Calculated properties

Zn₅P₂Se₂ (#115) / a fit to the RPA's screening (on r2SCAN's bands) / inverse screening length: 1.24 Å⁻¹
LiBTeO5 (P21/c) / a fit to the RPA's screening (on r2SCAN's bands) / inverse screening length: 1.44 Å⁻¹
NaAcOTe (#129) / a fit to the RPA's screening (on r2SCAN's bands) / inverse screening length: 1.22 Å⁻¹
Al₂SbAs (#115) / a fit to the RPA's screening (on r2SCAN's bands) / inverse screening length: 1.15 Å⁻¹